Simulation summary

ordered K0.5Rb2.5AgBr2 [C2/m, monoclinic], -1.5% uniaxial strain parallel to [100] / r²SCAN (remark: doubtful) / directionally averaged hole effective mass (harmonic mean): 1.542 mₑ
Ag3Pt [Pm-3m, cubic] / r²SCAN (remark: doubtful) / DOS near EF (about ±0.2 eV): 0.255 states/eV per atom
PbRu2Y3 [P4/mmm, tetragonal] / PET-OMat-S (machine-learned potential) / enthalpy of formation: -0.4 eV/atom
TiTaMn4 [F-43m] / PBEsol+SOC / magnetization M: 0.5 μB per atom